At the DFT (PBEsol) level, tetragonal ZrCd2 (110) in I4/mmm (4.4 Å film) shows a mean distance to the closest neighbouring atom of 2.956 Å, a geometric slab thickness excluding atomic radii of 2.312 Å and a shortest interatomic distance d_min of 2.924 Å.
According to DFT (PBEsol), a (100)-oriented slab of CaBGeP (about 8 Å thick (on the ordered crystal's own axes), with Zr for the outermost Ge) has a mean distance to the closest neighbouring atom of 2.179 Å, a z_max − z_min of the atomic positions of 6.952 Å and a shortest interatomic distance between a substituted site and the remainder of the film of 2.352 Å.
At the DFT (PBEsol) level, the (10-10) surface of AlVC2 in P63mc (8.6 Å film) shows a mean distance to the closest neighbouring atom of 1.933 Å, a geometric slab thickness excluding atomic radii of 7.342 Å and a shortest interatomic distance d_min of 1.855 Å.
At the DFT (PBE) level, orthorhombic TiNiSi (001) (14.1 Å film) shows a mean distance to the closest neighbouring atom of 2.399 Å, a geometric slab thickness excluding atomic radii of 12.79 Å and a shortest interatomic distance d_min of 2.274 Å.
At the DFT (PBEsol) level, a (110)-oriented slab of CdSe (about 9 Å thick, with S for the outermost Se) shows a mean distance to the closest neighbouring atom of 2.516 Å, a z_max − z_min of the atomic positions of 6.522 Å and a shortest interatomic distance between a substituted site and the remainder of the film of 2.483 Å.
According to DFT (PBEsol), tetragonal ordered InP0.2As0.8 (100) in I-4 (14.3 Å film) has a mean distance to the closest neighbouring atom of 2.603 Å, a geometric slab thickness excluding atomic radii of 13.49 Å and a shortest interatomic distance d_min of 2.519 Å.
At the DFT (PBE) level, orthorhombic Sc4AlInN6 (010) in Pmmn (9.4 Å film) shows a mean distance to the closest neighbouring atom of 2.039 Å, a geometric slab thickness excluding atomic radii of 7.900 Å and a shortest interatomic distance d_min of 1.914 Å.
At the DFT (PBE) level, monoclinic AuAl (100) in P2_1/m (12.8 Å film) shows a mean distance to the closest neighbouring atom of 2.607 Å, a geometric slab thickness excluding atomic radii of 11.32 Å and a shortest interatomic distance d_min of 2.586 Å.
According to DFT (PBEsol), orthorhombic Co3B (001) in Pnma (10.9 Å film) has a mean distance to the closest neighbouring atom of 1.978 Å, a geometric slab thickness excluding atomic radii of 9.739 Å and a shortest interatomic distance d_min of 1.910 Å.
According to DFT (PBEsol), the (100) surface of Cd2ZnS2Se in Imm2 (4.1 Å film) has a mean distance to the closest neighbouring atom of 2.342 Å, a geometric slab thickness excluding atomic radii of 2.750 Å and a shortest interatomic distance d_min of 2.261 Å.
At the PBE+D3(BJ) level, a 2D sheet of rhombohedral NiBr2 in R-3m (3 layers) shows a mean distance to the closest neighbouring atom of 2.530 Å, a z_max − z_min of the atomic positions of 14.94 Å and a mean interlayer spacing ⟨d⟩ of 6.059 Å.
According to DFT-LDA, rhombohedral InGaO3 (0001) in R-3 (9.3 Å film) has a mean distance to the closest neighbouring atom of 1.968 Å, a geometric slab thickness excluding atomic radii of 7.188 Å and a shortest interatomic distance d_min of 1.892 Å.